Calculated properties

CaAgAs [P-62m] / r²SCAN+SOC (remark: The undoped crystal's own electrons and holes change the coefficient by 10 μV/K or more up to 10¹⁸ per cm³ at 300 K, up to 10¹⁹ at 600 K and up to 10¹⁹ at 900 K, and the second set's often at heavier doping and lower temperature too. Those values hang on the gap, and on giving electrons and holes the same relaxation time. r2SCAN usually makes a gap too narrow. HSE06 gives these bands a gap of 0.07 eV) / intrinsic carrier density at room temperature 1.3e+18 per cm³ / intrinsic carrier density at 600 K 6e+18 per cm³ / intrinsic carrier density at 900 K 1.3e+19 per cm³
Mo2WTe4Se2 [#156], electrons as charge carriers / HSE06+SOC / Seebeck coefficient at room temperature and a carrier concentration of 1e+18 cm⁻³ -434 μV/K / Seebeck coefficient at room temperature and a carrier concentration of 1e+19 cm⁻³ -245 μV/K / Seebeck coefficient at room temperature and a carrier concentration of 1e+20 cm⁻³ -74 μV/K
Na3Fe(PO4)2 [C2/c], at 300 K / r²SCAN+U / median mean free path of heat carriers 4.9 nm / median speed of heat-carrying phonons 2.9 km s⁻¹ / κ-weighted median phonon relaxation time 1.6 ps
Sc2VO8As [#119], evaluated at temperature T = 600 K / r²SCAN / phonon thermal conductivity along the a axis 2.6 W/m·K / b-direction phonon thermal conductivity k_ph 2.6 W/m·K / LTC along the c-axis 2.5 W/m·K
hexagonal TiBaS3 [#194], holes / r²SCAN+SOC (remark: The undoped crystal's own electrons and holes change the coefficient by 10 μV/K or more up to 10²⁰ per cm³ at 300 K, up to 10²⁰ at 600 K and up to 10²¹ at 900 K, and the second set's often at heavier doping and lower temperature too. Those values, of which some even have their sign reversed, hang on the overlap, and on giving electrons and holes the same relaxation time. r2SCAN can close a real gap. HSE06 gives these bands a gap of 0.17 eV) / peak τ-scaled power factor σS²/τ at room temperature 15 ×10¹⁰ W/(m K² s) / peak τ-scaled power factor σS²/τ at 600 K 48 ×10¹⁰ W/(m K² s) / peak τ-scaled power factor σS²/τ at 900 K 69 ×10¹⁰ W/(m K² s)
Tl3PS4 [#62] / r²SCAN+rVV10 / root-mean-square displacement of thallium atoms along a at 298 K 0.170 Å / b-axis RMS displacement of Tl at 298 K 0.206 Å / root mean square atomic displacement (Tl, ∥ c, 298 K) 0.175 Å / root-mean-square displacement of phosphorus atoms along a at 298 K 0.121 Å / b-axis RMS displacement of P at 298 K 0.154 Å / root mean square atomic displacement (P, ∥ c, 298 K) 0.127 Å
Nd2O2Te [#139] / r²SCAN+SOC / intrinsic carrier density at 900 K 4e+15 per cm³
Ti6Ba2O11N2 [#8] / r²SCAN / largest longitudinal piezoelectric stress constant 0.74 C/m² / largest longitudinal piezoelectric modulus d 3.1 pC/N / largest shear piezoelectric modulus d 7.2 pC/N / absolute value of the hydrostatic piezoelectric charge coefficient 3.2 pC/N / max. longitudinal piezo voltage constant g 9.9 mV m/N / maximum piezoelectric coupling k² for the thickness mode 0.4 %